[r2SCAN meta-GGA] PtNiSi2 (Pm): shortest Ni–X distance (X in the first shell) = 2.279 angstrom, maximum distance from Ni to its first-shell neighbors = 2.836 angstrom
[DFT (PBEsol)] Al6CuNi4Pt (Pm): shortest Ni–X distance (X in the first shell) = 2.448 angstrom, maximum distance from Ni to its first-shell neighbors = 2.921 angstrom
[DFT (PBE)] NiPtRu2 (P2/m): shortest Ni–X distance (X in the first shell) = 2.666 angstrom, maximum distance from Ni to its first-shell neighbors = 2.692 angstrom
[DFT (PBEsol)] Ni3Te2 (P21/m): shortest Ni–X distance (X in the first shell) = 2.476 angstrom, maximum distance from Ni to its first-shell neighbors = 2.688 angstrom
[DFT (PBEsol)] CoGe4Ni3 (Pm): shortest Ni–X distance (X in the first shell) = 2.310 angstrom, maximum distance from Ni to its first-shell neighbors = 2.785 angstrom
[DFT (PBE)] PdNi3Ge4 (Pm): shortest Ni–X distance (X in the first shell) = 2.332 angstrom, maximum distance from Ni to its first-shell neighbors = 2.888 angstrom
[r2SCAN meta-GGA] Ni3PdSi4 (Pm): shortest Ni–X distance (X in the first shell) = 2.235 angstrom, maximum distance from Ni to its first-shell neighbors = 2.772 angstrom
[DFT (PBE)] RhCo4Ni (Cm): shortest Ni–X distance (X in the first shell) = 2.456 angstrom, maximum distance from Ni to its first-shell neighbors = 2.575 angstrom
[DFT (PBEsol)] Fe7Co4Ni3 (Pm): shortest Ni–X distance (X in the first shell) = 2.460 angstrom, maximum distance from Ni to its first-shell neighbors = 2.513 angstrom
[DFT (PBE)] Co3Ni3Pd2 (Pm): shortest Ni–X distance (X in the first shell) = 2.448 angstrom, maximum distance from Ni to its first-shell neighbors = 2.678 angstrom
[DFT (PBEsol)] Ge3Ni4Pt4Si5 (Pm): shortest Ni–X distance (X in the first shell) = 2.299 angstrom, maximum distance from Ni to its first-shell neighbors = 2.899 angstrom
[DFT (PBEsol)] Pt2Ni2SiGe3 (Pm): shortest Ni–X distance (X in the first shell) = 2.336 angstrom, maximum distance from Ni to its first-shell neighbors = 3.004 angstrom
[DFT (PBE)] Ge3Ni2Pd2Si (Pm): shortest Ni–X distance (X in the first shell) = 2.281 angstrom, maximum distance from Ni to its first-shell neighbors = 3.039 angstrom
[DFT (PBE)] Au2Ni3Sn2 (C2/m): shortest Ni–X distance (X in the first shell) = 2.581 angstrom, maximum distance from Ni to its first-shell neighbors = 2.696 angstrom
[DFT-LDA] CoNi6Pt7 (C2/m): shortest Ni–X distance (X in the first shell) = 2.567 angstrom, maximum distance from Ni to its first-shell neighbors = 2.677 angstrom
[r2SCAN meta-GGA] Ni2Cu3Al3 (C2/m), +3% biaxial strain in the (010) plane, other dimensions held (remark: doubtful): shortest Ni–X distance (X in the first shell) = 2.432 angstrom, maximum distance from Ni to its first-shell neighbors = 2.833 angstrom
[DFT (PBEsol)] HfNiSi4 (P2/c): shortest Ni–X distance (X in the first shell) = 2.278 angstrom, maximum distance from Ni to its first-shell neighbors = 2.431 angstrom
[DFT (PBE)] Fe7Ni (C2/m): shortest Ni–X distance (X in the first shell) = 2.468 angstrom, maximum distance from Ni to its first-shell neighbors = 2.480 angstrom
[DFT (PBEsol)] AsNi2P (C2/m): shortest Ni–X distance (X in the first shell) = 2.242 angstrom, maximum distance from Ni to its first-shell neighbors = 2.612 angstrom
[DFT (PBE)] AlNiS7Y3 (P63), +2% biaxial strain in the (0001) plane, other dimensions held (remark: not the ground state; doubtful): shortest Ni–X distance (X in the first shell) = 2.437 angstrom, maximum distance from Ni to its first-shell neighbors = 2.464 angstrom
[DFT (PBE)] MnFe4Pt2Ni3 (Pm): shortest Ni–X distance (X in the first shell) = 2.519 angstrom, maximum distance from Ni to its first-shell neighbors = 2.693 angstrom
[DFT (PBE)] Ni3Sn4 (C2/m): shortest Ni–X distance (X in the first shell) = 2.556 angstrom, maximum distance from Ni to its first-shell neighbors = 2.785 angstrom
[DFT (PBEsol)] FeNiPdPt (P2/m): shortest Ni–X distance (X in the first shell) = 2.625 angstrom, maximum distance from Ni to its first-shell neighbors = 2.687 angstrom
[r2SCAN meta-GGA] Cu3Ni2 (C2/m): shortest Ni–X distance (X in the first shell) = 2.445 angstrom, maximum distance from Ni to its first-shell neighbors = 2.525 angstrom
[DFT (PBEsol)] Co2NiPt5Si8 (Cm): shortest Ni–X distance (X in the first shell) = 2.334 angstrom, maximum distance from Ni to its first-shell neighbors = 2.805 angstrom
[DFT (PBEsol)] GeNi2Pt2Si3 (Pm): shortest Ni–X distance (X in the first shell) = 2.284 angstrom, maximum distance from Ni to its first-shell neighbors = 2.929 angstrom
[DFT (PBEsol)] Ru2Ni2Cu (C2/m): shortest Ni–X distance (X in the first shell) = 2.465 angstrom, maximum distance from Ni to its first-shell neighbors = 2.642 angstrom
[DFT (PBEsol)] MoNi8V3 (C2/m): shortest Ni–X distance (X in the first shell) = 2.482 angstrom, maximum distance from Ni to its first-shell neighbors = 2.576 angstrom
[DFT (PBEsol)] Co2Ge4NiPd (Pm): shortest Ni–X distance (X in the first shell) = 2.361 angstrom, maximum distance from Ni to its first-shell neighbors = 2.874 angstrom
[DFT (PBE)] B4Co2FeNi (Pm): shortest Ni–X distance (X in the first shell) = 2.101 angstrom, maximum distance from Ni to its first-shell neighbors = 2.178 angstrom
[DFT (PBE)] Al2Be2NiZn (Pm): shortest Ni–X distance (X in the first shell) = 2.266 angstrom, maximum distance from Ni to its first-shell neighbors = 2.671 angstrom
[DFT (PBEsol)] Ni3PtSi4 (Pm): shortest Ni–X distance (X in the first shell) = 2.238 angstrom, maximum distance from Ni to its first-shell neighbors = 2.761 angstrom